r2SCAN meta-GGA run on CaHfSiO5 (C2/c) finished: ρ_calc = 5.36 g/cm3, formation energy with respect to competing phases = 8 meV/atom, cohesive energy E_c = 6.88 eV/atom
r2SCAN meta-GGA run on orthorhombic Ti₂NbAl₃ (Cmmm, #65) finished: ρ_calc = 4.60 g/cm3, formation energy with respect to competing phases = 2 meV/atom, cohesive energy E_c = 4.86 eV/atom, electronic density of states at the Fermi level N(E_F) = 0.60 per eV per atom
DFT (PBEsol) run on tetragonal Sr₂CoRuO₆ (P4/mbm, #127) finished: ρ_calc = 6.27 g/cm3, electronic density of states at the Fermi level N(E_F) = 0.33 per eV per atom
r²SCAN+rVV10 run on LiInTe2 (P-4m2) finished: ρ_calc = 4.83 g/cm3, formation energy with respect to competing phases = 7 meV/atom, cohesive energy E_c = 3.06 eV/atom [experiment: LiInTe2 (tetragonal, I-42d): density 4.87 g/cm³]